Simulation summary

A random O atom in amorphous In-Ga-Zn-O (In:Ga:Zn = 1:3:2) (non-defective) was studied in r2SCAN with half a core hole (remark: such values missed their lab check; a learned potential made the glass), where its average O K-edge XAS onset for the 4 atoms with 1 Ga and 2 Zn nearest neighbors (σ$_{abs}$ = 0.25 Mb, 1 eV broadening, calibrated against the measured peak of ZnO) equals 532.23 eV, its average O K-edge XAS onset for the 3 atoms with 1 Ga and 3 Zn nearest neighbors (σ$_{abs}$ = 0.25 Mb, 1 eV broadening, calibrated against the measured peak of ZnO) equals 532.42 eV, its average O K-edge XAS onset for the 4 atoms with 2 In and 1 Ga nearest neighbors (σ$_{abs}$ = 0.25 Mb, 1 eV broadening, calibrated against the measured peak of ZnO) equals 531.52 eV, its average O K-edge XAS onset for the 7 atoms with 1 In and 2 Ga nearest neighbors (σ$_{abs}$ = 0.25 Mb, 1 eV broadening, calibrated against the measured peak of ZnO) equals 532.33 eV, its mean O K-edge absorption onset over the 5 sites bonded to 1 In, 1 Ga and 1 Zn (cross-section threshold 0.25 Mb, 1 eV broadening, calibrated to the measured ZnO peak) equals 531.84 eV and its average O K-edge XAS onset for the 3 atoms with 1 In and 3 Zn nearest neighbors (σ$_{abs}$ = 0.25 Mb, 1 eV broadening, calibrated against the measured peak of ZnO) equals 531.79 eV.
Within r2SCAN on r2SCAN+rVV10 geometries, a surface Ni atom (bonded to 6 Al and 4 Ni, and to Nb of the adsorbate; 0.2 Å below the adsorbate-free surface's top heavy atom) beside intact adsorbed NbCl5 on bare NiAl(110) (coverage 1.08 per nm²) is found to have a ground-state Bader charge of Ni of -2.14 e and a net Bader charge of the core-ionized nickel atom, core-hole charge included of -1.44 e.